Computed values

According to r²SCAN+rVV10 with HSE06 band edges, R3m CsGeI3(11-20) on Pm-3m K3AuO(110) has a valence band lineup (CsGeI$_{3}$ measured from K$_{3}$AuO) of -0.455 eV and a conduction band lineup (CsGeI$_{3}$ measured from K$_{3}$AuO) of -0.794 eV. According to r²SCAN+rVV10 with HSE06 band edges, cubic KI(100)/tetragonal Zr$_{3}$GeO$_{8}$(001) has a valence band lineup (KI measured from Zr$_{3}$GeO$_{8}$) of 1.71 eV and a conduction band lineup (KI measured from Zr$_{3}$GeO$_{8}$) of 0.709 eV. At the r²SCAN+rVV10 with HSE06 band edges level, orthorhombic Sr$_{2}$Ge(100)/cubic ZnS(110), fit 2 shows a valence band lineup (Sr$_{2}$Ge measured from ZnS) of 1.81 eV and a conduction band lineup (Sr$_{2}$Ge measured from ZnS) of -0.810 eV. At the r²SCAN+rVV10 with HSE06 band edges level, cubic ScPdSb(110)/cubic Xe(100), fit 2 shows a valence band lineup (ScPdSb measured from Xe) of 5.12 eV and a conduction band lineup (ScPdSb measured from Xe) of -1.45 eV. At the r²SCAN+rVV10 with HSE06 band edges level, Fm-3m K2O(111) on Fm-3m K2PdCl6(111) shows a valence band lineup (K$_{2}$O measured from K$_{2}$PdCl$_{6}$) of 1.20 eV and a conduction band lineup (K$_{2}$O measured from K$_{2}$PdCl$_{6}$) of 2.28 eV. According to r²SCAN+rVV10 with HSE06 band edges, rhombohedral InSe(0001)/cubic BAs(110), fit 3 has a valence band lineup (InSe measured from BAs) of -0.162 eV and a conduction band lineup (InSe measured from BAs) of -0.793 eV. At the r²SCAN+rVV10 with HSE06 band edges level, rhombohedral GaGeTe(0001)/cubic GaAs(111)A, fit 2 shows a valence band lineup (GaGeTe measured from GaAs) of -0.516 eV and a conduction band lineup (GaGeTe measured from GaAs) of -1.02 eV. At the r²SCAN+rVV10 with HSE06 band edges level, trigonal CaMg$_{2}$Sb$_{2}$(0001)/rhombohedral GaF$_{3}$(01-12), fit 2 shows a valence band lineup (CaMg$_{2}$Sb$_{2}$ measured from GaF$_{3}$) of 7.01 eV and a conduction band lineup (CaMg$_{2}$Sb$_{2}$ measured from GaF$_{3}$) of 0.427 eV.